{"compound": "H2 adsorbed on Si/Ti-terminated Ti5Si3(0001)", "method": "optB88-vdW//rev-vdW-DF2", "remark": "the same calculation in rev-vdW-DF2 missed its lab check on binding energies; the program warned about an electronic state", "Gibbs adsorption energy within the harmonic approximation at 200 °C and 10 Pa [eV]": 0.60, "Gibbs adsorption energy within the harmonic approximation at 300 °C and 10 Pa [eV]": 0.79, "Gibbs adsorption energy within the harmonic approximation at 400 °C and 10 Pa [eV]": 0.98}
{"compound": "otherwise H-covered Si(001)-2×1, with its top layer of Ge", "system": "reaction SnH2* → Sn* + H2(g) (elimination from an adsorbed fragment; the group's H leaves with one of its own H atoms) bridging neighbouring atoms of two dimers in one row (Ge and Ge), 2.36 nm² cell", "method": "RPBE//r²SCAN+rVV10", "remark": "not checked against measurements", "activation energy E_a [eV]": 1.49, "reverse reaction barrier relative to the adsorbed product state [eV]": 1.30}
{"compound": "ZnO", "system": "H_i–V_Zn pair, charge -1, Cs symmetry, atom: the defect's H, with 1 O as neighbours", "method": "r2SCAN meta-GGA", "remark": "further local modes may be missing", "highest single-atom vibrational wavenumber with all other atoms frozen [cm^-1]": 3377, "Einstein wavenumber along the intermediate principal axis (all other atoms fixed) [cm^-1]": 847, "lowest vibrational wavenumber from the single-atom partial Hessian (all other atoms frozen) [cm^-1]": 843}
{"compound": "reaction SiH2I2(g) + Si2H6(g) → SiH3SiHI2(g) + SiH4(g)", "method": "ωB97M-V//ωB97X-D3(BJ)", "remark": "not checked against measurements", "enthalpy barrier at 298 K with respect to the free reactants on the singlet potential energy surface [kJ mol⁻¹]": 242.3}
{"compound": "Ir", "space_group": "Fm-3m", "system": "free-standing (110) slab, 0.41 nm thick,, thickness of 3 atomic planes", "method": "RPBE on rescaled r²SCAN geometries", "remark": "this method missed its lab check on elements' work functions", "Φ [eV]": 4.65}
{"compound": "monoclinic (P21/c) ZrO2 with Y on 12.5% of the cation sites and Ta on 12.5% of the cation sites", "system": "stress-free, one quasi-random Zr24Y4Ta4O64 cell", "method": "HSE06 hybrid DFT", "remark": "not checked against measurements", "shortest edge length of the pseudo-cubic unit cell [Å]": 5.161, "pseudocubic lattice parameter b_pc, with a_pc ≤ b_pc ≤ c_pc [Å]": 5.209, "pseudocubic long-axis length [Å]": 5.337}
{"compound": "gas-phase dissociation SiCl2(OSiMe3)⁻ → SiCl(OSiMe3)⁻ + Cl", "method": "ωB97M-V//ωB97X-D3(BJ)", "remark": "not checked against measurements", "0 K dissociation energy [eV]": 4.89}
{"compound": "LaI2", "space_group": "I4/mmm", "system": "r2SCAN-relaxed structure", "method": "PBEsol + Boltzmann transport with a constant mean free path", "remark": "not checked against measurements; without dispersion, so weakly bound layers or chains may lie too far apart", "transverse ordinary magnetoresistance Δρ/ρ_0 (three-axis mean, B × mean free path = 100 T·nm) [%]": 0.29, "transverse ordinary magnetoresistance Δρ/ρ_0 (three-axis mean, B × mean free path = 1000 T·nm) [%]": 18, "longitudinal Lorentz-force magnetoresistance Δρ/ρ_0 (three-axis mean, B × mean free path = 100 T nm) [%]": 0.30, "longitudinal Lorentz-force magnetoresistance Δρ/ρ_0 (three-axis mean, B × mean free path = 1000 T nm) [%]": 17}
{"compound": "melt-quenched amorphous InGaZnO4 (quench rate 3 K/ps)", "system": "O atom (bonded to 3 In and 1 Ga; 3.27 Å from the defect) at interstitial H (charge -1; as a hydroxyl; nearest metals Ga at 2.4 Å, Ga at 2.4 Å, In at 2.6 Å, In at 2.7 Å and In at 2.9 Å)", "method": "r2SCAN meta-GGA", "remark": "not checked against measurements; a learned potential made the glass; metals trap two of the electrons, and in HSE06 such forms are almost never as stable as charge +1; without the cell's charged background, about 0.2 eV higher per unit of positive charge; with the core hole its sign may differ", "initial-state O 1s core-level binding energy shift relative to the O average in the defect-free film [eV]": 0.29, "defect-induced initial-state shift in the O 1s binding energy of the same atom [eV]": 0.00}
{"compound": "H-loss step CHOH* → HCO* + H* on the ScSi(010) slab (Sc/Si-terminated, bulk cell edges c < a < b)", "method": "harmonic transition-state theory on RPBE//rev-vdW-DF2", "remark": "the program warned about an electronic state", "log10(k_f/s⁻¹) at 200 °C": 8.7, "log10(k_f/s⁻¹) at 300 °C": 9.5, "log10(k_f/s⁻¹) at 400 °C": 10.1, "300 °C reverse rate constant per site at unit coverages, log10(k/s⁻¹)": -2.6}
{"compound": "gas-phase dissociation WO2(NMe2) → WO(NMe2) + O", "method": "CCSD(T)//ωB97X-D3(BJ)", "remark": "not checked against measurements", "bond strength (BDE, 0 K) [eV]": 7.56}
{"compound": "alpha-quartz GeO2", "space_group": "P3_121", "system": "F_O, global-minimum configuration found for each charge state", "method": "DD-r²SCAN", "remark": "not checked against measurements", "lowest of the three principal elastic dipole components, charge +1, Fermi level pinned to the VBM (positive = lattice dilation) [eV]": -2.1, "median eigenvalue of P_ij for q = +1 and E_F = E_v (positive = lattice expansion) [eV]": 0.0, "maximum eigenvalue of the elastic dipole tensor P_ij for q = +1 and E_F = E_VBM (positive = expansive) [eV]": 1.6}
{"compound": "β-Si3N4", "system": "Pt_Si", "method": "DD-RSH-CAM", "r_min(Pt–N), charge state q = -1 [Å]": 1.96, "distance of the Pt atom from the lattice site, charge -1 [Å]": 0.15, "r_min(Pt–N), charge state q = -2 [Å]": 2.04, "distance of the Pt atom from the lattice site, charge -2 [Å]": 0.23, "r_min(Pt–N), charge state q = -3 [Å]": 2.00, "distance of the Pt atom from the lattice site, charge -3 [Å]": 0.51}
{"compound": "gas-phase dissociation AlH3(CO)⁺ (in loosely held pieces) → AlH3⁺ + CO", "method": "ωB97M-V//ωB97X-D3(BJ)", "remark": "not checked against measurements", "0 K dissociation energy [eV]": 1.79}
{"compound": "bare α-Al2O3(0001)", "system": "C atom (bonded to N and 3 C; C-N 1.50 Å, C-C 1.52 to 1.53 Å) of intact adsorbed W(NtBu)2(NMe2)2, coverage 0.73 per nm²", "method": "HSE06 ΔSCF on r²SCAN+rVV10 geometries", "remark": "its lab check passed, but had no case like this", "E_B(C 1s) (adsorbate-free surface E_vac = 0, calibrated to one experimental line) [eV]": 291.40}
{"compound": "gas-phase reaction HfCl3(acac) → HfCl2(acac) + Cl", "system": "acac: acetylacetonato", "method": "a collision-limit estimate on ωB97M-V//PBE0-D3(BJ)", "remark": "not checked against measurements", "upper-bound log10 k(p→∞) at 200 °C, with k in s⁻¹": -31.3, "upper-bound log10 k(p→∞) at 300 °C, with k in s⁻¹": -23.0, "upper-bound log10 k(p→∞) at 400 °C, with k in s⁻¹": -17.1}